- bare AlN(000-1)-2×2 surface with Al adatoms, neutral B atom on Al's site, 1.00 nm² supercell: RPBE//r2SCAN+rVV10 (remark: r2SCAN+rVV10 missed its lab check) energy change on moving the atom from the sixth atomic layer into an adatom's place, negative if favourable -1.41 eV, segregation energy from the sixth atomic layer to the second atomic layer, negative if favourable -0.80 eV, segregation energy to the 4th atomic layer from the 6th (negative = energetically favored) -0.12 eV